DFT results

formula  space group  case  functional  remark  result
(100)-oriented MoRh₄Pt₄ surface  No. 139  12.2 Å film  r2SCAN  -  vacuum work function 5.07 eV
Y₂Rh₅P₂  No. 123  neutral H interstitial defect, 36-atom cell, from the pure elements  LDA  doubtful: it includes the strain energy of another functional's geometry  formation energy -0.66 eV
Rb₂AcOsO₆  No. 225  -  HSE06  -  density of states within about 0.4 eV of the Fermi energy 0.438 states/eV per atom
Pt₄Ag₅  No. 139  neutral Pt-on-Ag antisite defect (next to 6 Ag and 6 Pt), 27-atom cell, Ag-rich  HSE06  doubtful: it includes the strain energy of another functional's geometry  formation energy 0.15 eV
(100)-oriented Ba₂InO₃F surface  No. 129  10.4 Å film  sX-LDA  -  EA 2.37 eV
Fr₂MnCl₄  No. 139  Se atom occupying a Cl lattice site (next to 2 Mn), 1 in 16  r2SCAN  doubtful: it includes the strain energy of another functional's geometry  energy of substitution 3.24 eV
Cd₇HgS₂Se₆  No. 156  neutral missing S atom (next to 4 Cd), 32-atom cell, from the pure elements  HSE06  doubtful: it includes the strain energy of another functional's geometry  formation energy 3.08 eV
LaHfGe3  P63/mmc  -  PBEsol  -  density of states within about 0.2 eV of the Fermi energy 0.232 states/eV per atom; G_H 63.02 GPa; Hill-averaged Young's modulus 155.9 GPa; elastic constant C11 195.3 GPa; elastic constant C12 66.01 GPa; elastic constant C13 50.56 GPa